Simulation summary

orthorhombic WTe2, r2SCAN-optimized geometry with lattice parameters a < b < c
functional: LAK
remark: without dispersion, so weakly bound layers or chains may lie too far apart; its Fermi surface is small, so slight doping could change this greatly
ρ₀λ product along a (constant mean free path approximation): 189 ×10⁻¹⁶ Ω m²
resistivity–mean free path product for transport along b, constant-λ approximation: 178 ×10⁻¹⁶ Ω m²
(ρ₀λ)_c, constant mean free path: 924 ×10⁻¹⁶ Ω m²
ρ×λ figure of merit (constant mean free path, from the isotropic average of the conductivity tensor): 251 ×10⁻¹⁶ Ω m²

polar orthorhombic (Pca21) ZrO2 with Sn on 3.12% of the cation sites and uncompensated vacancies on 1.56% of the O sites, stress-free, one quasi-random Zr31SnO63 cell
functional: r²SCAN+rVV10
Born effective charge Z* of Sn (average): 3.47 e
Born effective charge Z* of Zr (average): 5.38 e
Born effective charge Z* of O (average): -2.70 e

NbAs in I41md, free-standing 1.77 nm thick (001) film, non-symmetric slab, 12 layers of atoms, niobium-terminated upper face decorated with ordered nitrogen adatoms at an areal density of 8.3 nm⁻²
functional: PBEsol on rescaled r²SCAN geometries
remark: not checked against measurements
surface binding energy per adsorbed N atom with respect to ½ N2 (negative if favourable, not ZPE-corrected): -0.85 eV

single W atom on freestanding pristine monolayer InSe, at the relaxed adatom position
functional: r²SCAN+rVV10
net Bader charge of W: 0.43 e
Hirshfeld spin population of W, N↑ − N↓: 4.52 Bohr magnetons
net spin magnetization: 6 Bohr magnetons
minimum W–Se separation: 2.73 Å

OH-terminated amorphous TiO2 (4.1 OH nm⁻²), bis(ethylcyclopentadienyl)ruthenium adsorbed on a full inhibitor layer of butanethiol (bound by BuSH + OH* → C4H9S* + H2O; 2.7 per nm²), less one molecule per cell,, 10 Pa gas pressure, 1.46 nm² cell
functional: transition-state theory on HSE06-D3(BJ)//r²SCAN+rVV10
remark: not checked against measurements; one patch of a glass that a learned potential made; with estimated vibrations
log10 θeq of the intact molecule at 250 °C, neglecting reactions: -6.1

(2×2)-O/Ru(0001) (0.25 ML, hcp hollow), Cl atom (in Cl4Si2; bonded to Si, and to Ru of the surface; Cl-Si 2.21 Å, Cl-surface Ru 2.53 Å) of reacted Si2Cl6 (split into Cl4Si2 (on O and Ru) and 2 × Cl (on Ru)), surface concentration Γ = 0.99 nm⁻²
functional: r²SCAN on r²SCAN+rVV10 geometries
remark: other products may be lower
Q_Bader of Cl (ground state): -0.64 e
Cl Bader charge (core-hole state, incl. hole charge): -0.06 e
adsorbate Bader electron gain in the core-hole state (overstates charge transfer): 0.70

aqueous cleavage of the Zn-O bond of Zn(OH)(H2O)2-OGa(OH)2(H2O) (a cluster model of an oxide of In, Ga, Zn or Sn, such as IGZO or ITO) by H2O2 (keeping its O-O bond), 3 added explicit waters, c(etchant) = 1 mol/L, via initial addition of the new group to the metal
functional: PBE0-D3(BJ)/SMD//B3LYP-D4
remark: this method missed its lab check; the change with temperature is unreliable; the metal has fewer neighbors than in many solids, so may react far more easily than its film; the metal may hold too few waters; ωB97M-V's barriers on metals are below measured ones; forms with a further bridge, which can be much lower, were left out
log10 of the per-bond transition state theory rate in s⁻¹ at 80 °C in 1 M etchant: 9.7

zinc-blende GeSi, substitutional Hf on the Si site, ordered cell, neutral defect
functional: r²SCAN + T-matrix and Boltzmann transport
remark: this method missed its lab check; the real, disordered material conducts heat much less well
300 K lattice thermal conductivity at a defect density of 1E17 cm-3: 123 W/m·K
phonon heat conductivity for 1 × 10¹⁸ defects per cubic centimetre at 300 K: 107 W/m·K
κph (T = 300 K, n_def = 1 × 10¹⁹ cm⁻³): 70.7 W/m·K
phonon thermal conductivity at 300 K and a defect density of 1 × 10²⁰ cm⁻³: 30.6 W/m·K

wurtzite GaN with B on 8.33% of the cation sites, stress-free, one quasi-random Ga44B4N48 cell, single domain
functional: r²SCAN+rVV10
remark: not checked against measurements
33 component of the piezoelectric stress tensor e: 0.60 C/m2
31 component of the piezoelectric stress tensor e: -0.39 C/m2
15 component of the piezoelectric stress tensor e: -0.26 C/m2
piezoelectric stress constant e31,f of a clamped thin film: -0.53 C/m2

4H-SiC in P63mc, substitutional P on the Si site paired with a missing C atom, 4H polytype, charge +2, spin 1/2, on the quasi-cubic site of C and the quasi-cubic site of Si, about C3v symmetry, nucleus: Si with 4 C at 1.87 to 1.93 Å, 3.05 Å from the atom with the most spin, mean of 3 alike
functional: PBEsol on HSE06 geometries
remark: the isotropic part lacks core polarization
²⁹Si Fermi contact term: -22.9 MHz
anisotropic ²⁹Si hyperfine constant b (A∥ = a + 2b): -3.67 MHz

an N vacancy with added Cl near the interface of SiO2 on Si3N4, 1.1 Å into the amorphous SiO2 from interface 1
functional: TASK
remark: one site in one model; shallow levels aren't counted
preferred charge state for a Fermi level at the valence band top of amorphous Si3N4: 2 e

Al3V in I4/mmm, 0.2 at% Al above stoichiometry, D0_22 (tI8) polymorph
functional: r²SCAN + transition-state theory with r²SCAN vibrations
remark: this method missed its lab check on diffusion in compounds; a lower path may exist
diffusion activation energy Q of Al in the c direction at 300 °C (net atomic transport, not tracer): 3.67 eV
log10 of the mass-transport (non-tracer) diffusion coefficient of Al along the c axis in cm²/s at 100 °C: -49.2
log10 of the mass-transport (non-tracer) diffusion coefficient of Al along the c axis in cm²/s at 300 °C: -31.9
log10 of the mass-transport (non-tracer) diffusion coefficient of Al along the c axis in cm²/s at 400 °C: -27.1
pre-exponential factor of the net-transport (non-tracer) diffusion coefficient of Al along the c axis: 3 cm²/s
Va of D_Al parallel to the c-axis (net-transport diffusivity, not tracer): 1.33 atomic volumes

Ruddlesden-Popper Sr2ZrO4, stress-free, space group P42/ncm
functional: r²SCAN+rVV10
remark: not checked against measurements
CN_eff(Zr): 6
maximum atomic displacement of Zr relative to its ideal position: 0.00 Å
maximum atomic displacement of O relative to its ideal position: 0.42 Å

thermal ALD of RhAl on Al/Rh-terminated RhAl(110) from RhCp(CO)2, then Al(N(CH3)2)3, then H2, doses: 10 Pa for 2 s then 100 Pa for 10 s then 100 Pa for 10 s, with 5 s purges
functional: a mean-field microkinetic model on RPBE//rev-vdW-DF2 (worse than guessing on published processes)
remark: this model missed its lab check; the model has no sink for the precursor's carbon, so any that stays limits growth; no growth of RhAl, with solid C favoured; that may be false, as this functional puts deposition too far uphill
net Al atom uptake per ALD cycle at 100 °C: 0.00 atoms/nm²
net Rh atom uptake per ALD cycle at 100 °C: 0.00 atoms/nm²

formation of Al* and F* from AlF* on an Al3Ti(110) slab with Al termination
functional: rev-vdW-DF2
remark: this method puts whole depositions too far uphill
energy change of the surface reaction, each species adsorbed on its own: 0.33 eV

Cu(111) with adsorbed O3
functional: rev-vdW-DF2
remark: some starts fell apart, so it may be short-lived
d(O_ads–Cu_surf), shortest: 1.96 Å
oxygen–oxygen bond length in the adsorbate: 1.44 Å